beta-Ga2O3 (space group C2/m), Br on O's site, on the O site with 3 Ga neighbours at a mean 1.91 Å, net spin 0 μB at charge +3 and 1 μB at charge +2
functional: DFT-HSE06
remark: one charge is never the lowest (negative U); the host also self-traps holes; such barriers missed their lab check, and real ones can be far lower
Eb,p (classical, CC diagram, q = +2 before capture): 0.45 eV

sinoite (disilicon dinitride oxide), Cu_Si defect, μ_tot(q = -1) = 2 μB, μ_tot(q = -2) = 1 μB
functional: DFT-HSE06
remark: from an extrapolated curve; such barriers missed their lab check, and real ones can be far lower
Eb,p (classical, CC diagram, q = -2 before capture): 1.50 eV

wurtzite gallium nitride (space group P63mc), Li_Ga-Sc_Ga, μ_tot(q = -1) = 1 μB, μ_tot(q = -2) = 0 μB
functional: DD-r²SCAN
remark: such barriers missed their lab check, and real ones can be far lower
classical thermal barrier for electron capture from the 1D configuration-coordinate model, starting charge state -1: 0.65 eV
nonradiative electron capture barrier in the Marcus approximation, charge state -1 before capture: 0.84 eV
Marcus barrier for hole capture in charge state -2: 0.17 eV

baddeleyite-type hafnium oxide, C_O-Sn_Hf, 3-fold Hf-coordinated O site, mean distance 2.08 Å, total magnetic moment 0 μB for q = +2 and 1 μB for q = +1, metastable configuration for q = +1
functional: DFT-HSE06
remark: it has rearranged away from the named sites; one charge is never the lowest (negative U); from an extrapolated curve; such barriers missed their lab check, and real ones can be far lower
classical thermal barrier for electron capture from the 1D configuration-coordinate model, starting charge state +2: 0.01 eV

hexagonal lanthanum oxide, C_La defect, μ_tot(q = +2) = 1 μB, μ_tot(q = +1) = 0 μB
functional: DFT-r2SCAN
remark: the same atoms are lower as another defect; such barriers missed their lab check, and real ones can be far lower
classical thermal barrier for electron capture from the 1D configuration-coordinate model, starting charge state +2: 1.08 eV

anatase (titanium dioxide), Ge_Ti defect, μ_tot(q = +1) = 1 μB, μ_tot(q = 0) = 0 μB
functional: DFT-HSE06
remark: such barriers missed their lab check, and real ones can be far lower
classical thermal barrier for electron capture from the 1D configuration-coordinate model, starting charge state +1: 0.43 eV

HZO (space group Pc), C_O defect, O site, 2 Hf + 2 Zr neighbours at a mean 2.19 Å, net moment 0 μB at charge +2 and 1 μB at charge +1, metastable form at charge +2
functional: DFT-r2SCAN
remark: one charge is never the lowest (negative U); from an extrapolated curve; such barriers missed their lab check, and real ones can be far lower
classical thermal barrier for electron capture from the 1D configuration-coordinate model, starting charge state +2: 0.33 eV

diamond cubic silicon (space group Fd-3m), Al_Si-Ga_Si, μ_tot(q = -1) = 1 μB, μ_tot(q = -2) = 0 μB
functional: HISS
remark: the pair isn't bound at some charges; from an extrapolated curve; such barriers missed their lab check, and real ones can be far lower
Eb,p (classical, CC diagram, q = -2 before capture): 1.92 eV